Computed values

* bilayer of α-In2Se3-type Ga2S3 (fourfold side up) on α-In2Se3-type Ga2S3 (fourfold side down) midway between AbBcA BcAaB and AbBcA CaBbC stacking, sites labeled bottom to top, uppercase for anions and lowercase for cations: DFT (LDA) (remark: not checked against measurements) energy relative to AbBcA BcAaB stacking 20.04 meV per unit cell, distance from the top atomic plane of the lower layer to the bottom atomic plane of the upper layer 3.101 Å